Calculated properties

We ran DFT (r2SCAN) on Mg7PbS4Se2Te2 (I4mm, no. 107) and found that its electron effective mass m* is 0.37 mₑ.
We ran DFT (PBEsol) on RbNaZnS2 (rubidium sodium zinc sulfide) (C2/c, no. 15) and found that its electron effective mass m* is 0.26 mₑ.
When RbSc5Te4Se4 (Cm) is calculated with DFT (r2SCAN) (remark: doubtful: two programs disagree under PBEsol), the electron effective mass m* is 0.59 mₑ.
When Hf3PtS8 (hafnium platinum sulfide) (P2/m, no. 10) is calculated with rVV10, the electron effective mass m* is 0.73 mₑ.
When Ag2Al2SSe3 (C2) is calculated with DFT (PBEsol), the electron effective mass m* is 0.15 mₑ.
When CsHg2InSe4 (cesium mercury indium selenide) (I222, no. 23) is calculated with DFT (r2SCAN), the electron effective mass m* is 0.30 mₑ.
We ran N12 on CdSnHg2Se4 (Pmn21) and found that its electron effective mass m* is 0.37 mₑ.
We ran hybrid DFT (HSE06) on Ga4Ge2SeS (I-4) and found that its electron effective mass m* is 0.07 mₑ.
We ran HISS+SOC on a sheet of AlSiTe (R-3m) (2 layers) and found that its electron effective mass m* is 1.07 mₑ.
When In2ZrCl6 (indium zirconium chloride) (C2/m, no. 12) is calculated with SOGGA, the electron effective mass m* is 0.87 mₑ.
We ran rVV10 on HfNAt (Pmmn, no. 59) and found that its electron effective mass m* is 0.41 mₑ.
We ran DFT (LDA) on YInSe3 (yttrium indium selenide) (R3m, no. 160) and found that its electron effective mass m* is 0.16 mₑ.
We ran TASK on Cu3VSSe3 (R3m, no. 160) (remark: doubtful) and found that its electron effective mass m* is 1.97 mₑ.
We ran sX-LDA on BeZn4S5 (beryllium zinc sulfide) (I-4m2, no. 119) and found that its electron effective mass m* is 0.22 mₑ.
We ran DFT (r2SCAN) on Cu4Cd2SnSiS2Se6 (Cm) and found that its electron effective mass m* is 0.08 mₑ.
When CsTiO6I (P312) is calculated with DFT (r2SCAN), the electron effective mass m* is 0.87 mₑ.
We ran DFT (LDA) on a nanosheet of Sb2Se2S and found that its electron effective mass m* is 0.15 mₑ.
We ran DFT (r2SCAN) on Cu2ZrSSeTe (C2/m, no. 12) and found that its electron effective mass m* is 0.80 mₑ.
We ran r2SCAN+D3(BJ) on Se3S (P1, no. 1) (remark: doubtful) and found that its electron effective mass m* is 0.61 mₑ.
We ran DFT (PBEsol) on FrCs3H4O4 (P1, no. 1) and found that its electron effective mass m* is 0.32 mₑ.
We ran HISS on a nanosheet of 4H-AgI (3-layer slab) and found that its electron effective mass m* is 0.30 mₑ.
When LiYPo2 (R-3m, no. 166) is calculated with r2SCAN+SOC, the electron effective mass m* is 0.40 mₑ.
We ran MGGAC on InGaS2 (C2/c) and found that its electron effective mass m* is 0.27 mₑ.
We ran r2SCAN+D3(BJ) on GeSSe (P21/c) and found that its electron effective mass m* is 0.55 mₑ.